{"compound": "NaCs3S", "space_group": "Pm-3m", "method": "PBE", "net spin moment [Bohr magnetons per atom]": 0.00}
{"compound": "AlCuTi6", "space_group": "P-6m2", "method": "PBE", "net spin moment [Bohr magnetons per atom]": 0.11}
{"compound": "ZnCsP", "space_group": "P63/mmc", "method": "PBE", "net spin moment [Bohr magnetons per atom]": 0.00}
{"compound": "Zn3Zr", "space_group": "P63/mmc", "method": "r2SCAN", "net spin moment [Bohr magnetons per atom]": 0.00}
{"compound": "Mn6NaK4Sb6", "space_group": "I4/mmm", "method": "PBE", "net spin moment [Bohr magnetons per atom]": 0.00}
{"compound": "LaCa3N3", "space_group": "Pm-3m", "method": "r2SCAN", "net spin moment [Bohr magnetons per atom]": 0.25}
{"compound": "AlLiF4", "space_group": "C2/c", "method": "HSE06", "net spin moment [Bohr magnetons per atom]": 0.00}
{"compound": "AlZn2LiS4", "space_group": "I-4", "method": "r2SCAN", "net spin moment [Bohr magnetons per atom]": 0.00}
{"compound": "K2BaAg2(CN)4", "space_group": "I-4m2", "method": "r2SCAN", "net spin moment [Bohr magnetons per atom]": 0.00}
{"compound": "InMg3NaTe5", "space_group": "P3m1", "method": "r2SCAN+rVV10", "net spin moment [Bohr magnetons per atom]": 0.00}
{"compound": "Ca3VN3", "space_group": "P63/m", "method": "r2SCAN+rVV10", "net spin moment [Bohr magnetons per atom]": 0.00}
{"compound": "Al2BiSbO6", "space_group": "R3", "method": "r2SCAN+rVV10", "net spin moment [Bohr magnetons per atom]": 0.00}